DFT results

BaPtAl2 (R3m) by r2SCAN meta-GGA -> phonon contribution to the basal-plane electrical resistivity at 300 K 50.33 μΩ-cm, phonon-limited resistivity along the c axis at 300 K 158.1 μΩ-cm, electron-phonon coupling strength λ 1.178, electron mean free path λ (300 K) 4.204 nm